DFT results

compound  space group  system  functional  remark  result
α-cristobalite SiO2(101) with 4.9 Si-CH3 per nm²  -  surface Si atom (bonded to 3 O, and to O of the adsorbate; 2.3 Å below the adsorbate-free surface's top heavy atom) beside reacted O2 (turned into CH3O2 (with CH3 from the slab, on Si)), coverage 0.61 per nm²  r2SCAN on r2SCAN+rVV10 geometries  other products may be lower  ground-state QTAIM charge of Si 3.22 e; Bader charge of Si with the core hole (hole charge included) 3.48 e
amorphous In-Zn oxide (In:Zn = 1:5)  -  O atom (neighbours Zn at 1.91 Å (which has 3 O), Zn at 2.01 Å (3 O), In at 2.18 Å (5 O), In at 2.26 Å (5 O); 2.08 Å from the defect) at an O vacancy holding one H (charge -1; as H on metal; the missing O was bonded to 1 In and 3 Zn; nearest metals Zn at 1.8 Å, Zn at 2.2 Å, In at 2.3 Å, Zn at 2.5 Å and Zn at 3.1 Å)  r2SCAN  not checked against measurements; a learned potential made the glass; it may ionize in a larger cell; metals trap two of the electrons, and in HSE06 such forms are almost never as stable as charge +1; without the cell's charged background, about 0.2 eV higher per unit of positive charge; with the core hole its sign may differ  initial-state oxygen 1s core-electron binding energy minus its mean value in the film without defects 0.01 eV; initial-state ΔBE(O 1s) vs. the same atom without the defect 0.27 eV
hydroxylated (-111)-oriented monoclinic HfO2 surface with 2.3 × 10¹⁴ terminal and 2.3 × 10¹⁴ bridging OH per cm²  -  band of the O-H stretch of hydrogen-bonded OH bonded to two Hf (one mode per cell) at the reacting site before the step OH* + CF3COOH → O2CCF3* + H2O, supercell cross-section 1.3 nm²  rev-vdW-DF2  not checked against measurements  I_IR per cell (E ⊥ surface) 38 km/mol
the reaction O2* → 2 O* on Ir(111) precovered with 1.9 CH2CHCH2 per nm²  -  1.03 nm² cell  harmonic transition-state theory on rev-vdW-DF2  this method missed its lab check on clean surfaces' barriers; any barrier to entering the layer is left out  log10 of the reactive sticking coefficient at 300 °C, neglecting site blocking by the layer 0.0
gas-phase unimolecular decomposition of the GeH(CF3) cation to Ge(CF3) + H⁺  -  -  ωB97M-V//ωB97X-D3(BJ)  not checked against measurements  fragmentation energy at 0 K 6.94 eV
amorphous InGaZnO_x (In/Ga/Zn molar ratio 2/1/2)  -  O atom (neighbours Ga at 1.91 Å (which has 3 O), Ga at 1.92 Å (4 O), Zn at 2.05 Å (6 O), Zn at 2.06 Å (4 O); 3.07 Å from the defect) at an O vacancy holding one H (charge 0; as H on metal; the missing O was bonded to 3 In and 1 Ga; nearest metals Ga at 1.8 Å, In at 2.4 Å, In at 2.5 Å, In at 2.6 Å and Ga at 3.4 Å)  LAK on r2SCAN geometries  not checked against measurements; a learned potential made the glass; it may ionize in a larger cell; this form is never the stable one in HSE06  isotropic ¹⁷O hyperfine constant a_iso -50.4 MHz; smallest-magnitude principal component of the oxygen-17 hyperfine interaction -40.9 MHz; intermediate-magnitude principal value of the ¹⁷O hyperfine tensor -41.2 MHz; largest-magnitude principal component of the oxygen-17 hyperfine interaction -69.0 MHz
InGaZnO4  P2/m  Zn on Ga's site, Ga and Zn ordered in rows, charge +1, spin 1, about Cs symmetry, nucleus: O with 1 Ga at 1.93 Å and 2 Zn at 2.05 to 2.08 Å, with the most spin, mean of 2 alike  HSE06  -  ¹⁷O HFC principal value A_ii (lowest in magnitude) 31.3 MHz; intermediate-magnitude principal value of the ¹⁷O hyperfine tensor 31.6 MHz; ¹⁷O HFC principal value A_ii (greatest in magnitude) -139 MHz; A_iso^core(¹⁷O) 49.1 MHz
gaseous Al(SiH3)Cl2  -  name: dichloro(silyl)aluminium  ωB97X-D3(BJ)  -  aluminum–silicon distance 2.417 angstrom; central atom–ligand distance d(Al–Cl) 2.087 angstrom; angle subtended at Al by two Cl atoms 117 degrees; θ_min(Cl–Al–Si) 121 degrees; largest angle subtended at Al by Cl and Si 122 degrees
W replacing Si at the (211) twin in C11b-structured WSi2  -  0.85 nm² per antisite atom  r2SCAN  not checked against measurements  Rice-Wang change in reversible work of separation per antisite atom (negative if embrittling), antisite atom at its energetically preferred site on either cleaved surface 0.36 eV; areal change in work of separation, antisite atom at its most stable site on either fracture surface 0.07 J m⁻²; ΔE_seg (free surface) for an antisite atom moving from a bulk WSi2 substitutional site to its lowest-energy site on either fracture surface, negative if bound -3.04 eV
Al(C2H5)F2 adsorbed on Al-terminated γ-TiAl(110)  -  -  detailed balance with unit sticking on optB88-vdW//rev-vdW-DF2  the same calculation in rev-vdW-DF2 missed its lab check on binding energies  common logarithm of the desorption rate coefficient k_des in s⁻¹ at 200 °C -2.8; common logarithm of the desorption rate coefficient k_des in s⁻¹ at 300 °C 0.8; common logarithm of the desorption rate coefficient k_des in s⁻¹ at 400 °C 3.3
Si3N4 in the amorphous state  -  reaction Si-N + H2 → Si-H + H-N of one molecule with one Si-N bond, lowest of all such bonds tested  r2SCAN+rVV10  barely checked against measurements; a learned potential made the glass; probably about 0.2 eV too low, to judge by coupled cluster on molecules  transition state energy E_TS (referenced to the free gas and pristine glass) 1.50 eV
(2×1) phase of Cl-capped Si(001)  -  reaction GeCl2(g) + Cl* → GeCl3* (insertion in a surface bond) at a surface Si atom, slab area 2.36 nm² per cell  HSE06-D3(BJ)//r2SCAN+rVV10 with a ωB97M-V cluster correction  not checked against measurements  pre-reaction adsorption energy (negative = energetically favorable) -0.40 eV; ΔE_rxn (separated reactants → product) -0.25 eV
clean Rh(111)  -  N atom (bonded to 2 C, and to Rh of the surface) of intact adsorbed pyridine, coverage 1.01 × 10¹⁴ cm⁻²  r2SCAN ΔSCF on r2SCAN+rVV10 geometries  its lab check passed, but had no case like this  nitrogen 1s electron binding energy below the Fermi level after calibration against a single experimental peak 397.74 eV
half-Heusler MgAuSn  -  -  r2SCAN + Boltzmann transport with electron-phonon scattering  this method missed its lab check  phonon contribution to the electrical resistivity at 295 K 7.35 uOhm cm; electron mean free path λ at 295 K, from the ρλ product and the phonon-limited resistivity 16.3 nm
gas-phase ion-pair formation e⁻ + Al(iPr)3 → Al(iPr)2⁺ + iPr⁻ + e⁻  -  -  PBE0-D3(BJ)//ωB97X-D3(BJ)  not checked against measurements  thermochemical reaction threshold ΔE(0 K) 9.20 eV
gas-phase reaction Ga(NEtMe) → GaH + MeN=CHMe  -  -  PBE0-D3(BJ)  -  imaginary frequency of the transition state (absolute value) 258 cm^-1; d_TS(C-H), breaking bond 1.972 angstrom; d_TS(Ga-N), breaking bond 2.219 angstrom; internuclear distance of the partially formed Ga-H bond in the activated complex 1.730 angstrom
otherwise H-passivated Si(001)-2×1 surface  -  reaction Ge2H6(g) → GeH3* + GeH3* (dissociative adsorption; GeH3 goes to the Si atom and GeH3 to the Ge atom) at the two atoms of one dimer (bare Si and bare Ge), periodic surface cell, 2.36 nm²  r2SCAN+rVV10  not checked against measurements  ΔE_ads before reaction (negative if bound) -0.55 eV; best-site reaction energy, separated reactants to product (best of the sites found) -2.43 eV
crystalline Si3Ge (P-4m2) with 7.5×10²⁰ cm⁻³ of As impurities at 6.25% Ge-site occupancy  -  long-range-ordered alloy, regularly spaced neutral dopants, constrained to the pristine r2SCAN cell, no SO coupling  LAK on r2SCAN geometries  the same calculation in HSE06 missed its lab check; the sampled k-points may miss some valleys  E_F relative to the VB edge 1.282 eV; electron conductivity effective mass 0.461 m_0; bare free-carrier plasmon energy 1.50 eV
interstitial Cl in amorphous In-Ga oxide (In:Ga = 1:1)  -  mean over sites, Fermi level at the conduction band minimum, against ½Cl2  HSE06  a learned potential made the glass; not checked against measurements  defect formation energy, q = -1 -0.34 eV
gaseous Mn(CO)4  -  name: tetracarbonylmanganese  binary-encounter-Bethe (BEB) theory on Hartree-Fock orbitals with an ωB97M-V threshold  not checked against measurements; its ionization threshold is unsure; Hartree-Fock's electronic state may differ from DFT's; a ground state's spin is unsure  peak value of the total electron ionisation cross-section Q_ion 13.0 Å²; electron energy at which the ionization cross section peaks 98 eV
amorphous oxide of In and Zn in the atomic ratio 5:1  -  metal atom (of those within 4 Å) whose 1s level changes most at interstitial H (charge +1)  r2SCAN  such values missed their lab check, which had only other elements; a learned potential made the glass  mean abs(C_Q) of ¹¹⁵In over 5 sites where the atom is In 237 MHz; magnitude of the ¹¹⁵In NQCC C_Q, lowest of 5 In-occupied sites 132 MHz; highest absolute value of C_Q(¹¹⁵In) across 5 sites occupied by indium 313 MHz; ¹¹⁵In NQCC (C_Q) magnitude scatter (1σ, N = 5 In sites) 74 MHz
gas-phase bond fission of SiF2ClBr yielding SiF2Br + Cl  -  -  B2GP-PLYP-D3(BJ)//ωB97X-D3(BJ)  not checked against measurements  bond dissociation energy at 0 K 4.77 eV
RhAl  Pm-3m, cubic  ruthenium atom occupying an aluminum lattice site (Ru_Al)  RPBE  not checked against measurements; it's magnetic in only some functionals  defect formation energy relative to the lowest-energy Ru site at the Rh-rich limit where a native defect becomes spontaneous 1.57 eV; defect formation energy relative to the lowest-energy Ru site at the Al-rich limit where a native defect becomes spontaneous 4.60 eV; ΔE_f relative to the most stable Ru site (midpoint chemical potentials) 3.08 eV
aqueous cleavage of the Ge-Cl bond of Ge(OH)3-Cl by H2O2 (keeping its O-O bond)  -  1 M etchant, 3 more waters treated explicitly, associative channel  ωB97M-V/SMD//B3LYP-D4  this method missed its lab check  effective activation Gibbs energy at 25 °C (maximum rise above the lowest preceding minimum, reactants included) 51.4 kJ/mol; log10 k (Eyring, per bond, k in s⁻¹, 25 °C, 1 M etchant) 3.8; Eyring log(k_2/M⁻¹ s⁻¹) per bond at 25 °C and infinite dilution 3.8